Calculated properties

Formula, Symmetry, Theory, Mean on site force constant (Sr) [N/m], Mean on site force constant (Zn) [N/m], Mean on site force constant (S) [N/m], Mean on site force constant (O) [N/m]
SrZn(SO4)2, R-3, r²SCAN, 65, 125, 1244, 364